According to HSE06+SOC, SiSe (Cmc2$_1$, #36) has an intrinsic thermopower at 600 K of -267 uV/K and an intrinsic thermopower at 900 K of -185 uV/K.
At the r2SCAN level, LiNdTi$_2$O$_6$ (Pmc2$_1$, #26) (remark: signs depend on the cell's orientation) shows a r33 (ionic) of -15.9 pm/V, a r51 (ionic) of -12.7 pm/V, a r13 (ionic) of -6.99 pm/V, a r23 (ionic) of -5.95 pm/V and a r42 (ionic) of -5.69 pm/V.